wolframite InTaO4 (No. 13) by DFT (PBEsol) -> Hill shear modulus 71.01 GPa, Young's modulus E in the Hill approximation 188.3 GPa, Voigt-Reuss-Hill Poisson ratio ν_VRH 0.326, v_L (polycrystal) 5.776 km/s, transverse sound velocity v_t of the polycrystalline aggregate 2.934 km/s, Debye temperature derived from elastic moduli 426.8 K
ordered AlP0.2As0.8 (No. 82) by SevenNet-0 (machine-learned potential) -> Hill shear modulus 36.62 GPa, Young's modulus E in the Hill approximation 94.54 GPa, elastic constant C11 117.3 GPa, elastic constant C12 51.50 GPa, elastic constant C13 57.65 GPa, elastic constant C33 110.2 GPa
Ga5AlAs5Sb (No. 156) by GFN1-xTB (tight binding) -> Hill shear modulus 24.98 GPa, Young's modulus E in the Hill approximation 65.46 GPa, elastic constant C11 90.83 GPa, elastic constant C12 47.47 GPa, elastic constant C13 30.37 GPa, elastic constant C33 120.5 GPa
Sr2TiPbO6 (No. 99) by SevenNet-0 (machine-learned potential) -> Hill shear modulus 43.62 GPa, Young's modulus E in the Hill approximation 111.1 GPa, elastic constant C11 195.5 GPa, elastic constant C12 65.11 GPa, elastic constant C13 60.01 GPa, elastic constant C33 72.53 GPa
CdHg2ZnS4 (No. 8) by MACE-MPA-0 (machine-learned potential) -> Hill shear modulus 17.64 GPa, Young's modulus E in the Hill approximation 47.59 GPa
Cd4Se2STe (Amm2) by Stillinger-Weber (force field) -> Hill shear modulus 29.08 GPa, Young's modulus E in the Hill approximation 73.50 GPa, maximum zone-centre vibrational frequency of the computational cell 339.4 cm^-1, mixing enthalpy with respect to Amm2 Cd4S3Te and Amm2 Cd4Se3Te 4.537 meV per atom, Voigt-Reuss-Hill Poisson ratio ν_VRH 0.264, v_L (polycrystal) 4.021 km/s
Cd2ZnSeTe2 (No. 44) by PET-OMat-S (machine-learned potential) -> Hill shear modulus 16.74 GPa, Young's modulus E in the Hill approximation 44.09 GPa, Voigt-Reuss-Hill Poisson ratio ν_VRH 0.317, v_L (polycrystal) 3.389 km/s, transverse sound velocity v_t of the polycrystalline aggregate 1.755 km/s, Debye temperature derived from elastic moduli 184.6 K
Co3PtGeSi3 (No. 146) by MACE-MPA-0 (machine-learned potential) -> Hill shear modulus 69.87 GPa, Young's modulus E in the Hill approximation 188.5 GPa, elastic constant C11 304.4 GPa, elastic constant C12 160.7 GPa, elastic constant C13 152.3 GPa, elastic constant C33 333.7 GPa
zinc-blende CdTe (No. 216) by DFT (PBEsol) -> Hill shear modulus 13.89 GPa, Young's modulus E in the Hill approximation 37.49 GPa, elastic constant C11 52.61 GPa, elastic constant C12 35.93 GPa, elastic constant C44 19.55 GPa, Voigt-Reuss-Hill Poisson ratio ν_VRH 0.349 [experiment: shear modulus = 14.2 GPa, Young's modulus = 37 GPa (zincblende), C11 = 53.5 GPa (300 K), C12 = 36.5 GPa (cubic, single crystal, 300 K, ultrasonic or resonance frequency), C44 = 19.9 GPa (cubic, single crystal), Poisson's ratio = 0.41 (zincblende)]
Li4Ag8ZnGa3 (No. 221) by SevenNet-0 (machine-learned potential) -> Hill shear modulus 7.99 GPa, Young's modulus E in the Hill approximation 23.04 GPa, maximum zone-centre vibrational frequency of the computational cell 260.5 cm^-1, mixing enthalpy with respect to Fm-3m LiAg2Ga and Fm-3m LiAg2Zn -3.988 meV per atom, Voigt-Reuss-Hill Poisson ratio ν_VRH 0.441
RuIr2NiSi8 (No. 47) by PET-OMat-S (machine-learned potential) -> Hill shear modulus 37.18 GPa, Young's modulus E in the Hill approximation 104.0 GPa, maximum zone-centre vibrational frequency of the computational cell 373.7 cm^-1
Ag4In7Bi (No. 38) by MACE-MPA-0 (machine-learned potential) -> Hill shear modulus 8.54 GPa, Young's modulus E in the Hill approximation 24.10 GPa, Voigt-Reuss-Hill Poisson ratio ν_VRH 0.411
Li4CuAgAu2O4 (No. 42) by SevenNet-0 (machine-learned potential) -> Hill shear modulus 23.07 GPa, Young's modulus E in the Hill approximation 61.48 GPa, maximum zone-centre vibrational frequency of the computational cell 578.7 cm^-1, mixing enthalpy with respect to Fmmm Li2AgAuO2 and Fmmm Li2CuAuO2 11.56 meV per atom, Voigt-Reuss-Hill Poisson ratio ν_VRH 0.332, v_L (polycrystal) 3.644 km/s
In6AlP2As5 (Cm) by PET-OMAD-S+D3(BJ) (machine-learned potential) -> Hill shear modulus 27.50 GPa, Young's modulus E in the Hill approximation 72.11 GPa, Voigt-Reuss-Hill Poisson ratio ν_VRH 0.311, Vickers hardness predicted by an empirical model 4.153 GPa
Ti2NbVO8 (No. 1) by PET-OMat-S (machine-learned potential) -> Hill shear modulus 82.17 GPa, Young's modulus E in the Hill approximation 210.4 GPa, maximum zone-centre vibrational frequency of the computational cell 779.8 cm^-1, mixing enthalpy with respect to Pc TiVO4 and Pc TiNbO4 -77.87 meV per atom, Voigt-Reuss-Hill Poisson ratio ν_VRH 0.280, v_L (polycrystal) 7.725 km/s
HgZn3S2Se2 (No. 38) by DFT-LDA -> Hill shear modulus 20.24 GPa, Young's modulus E in the Hill approximation 55.59 GPa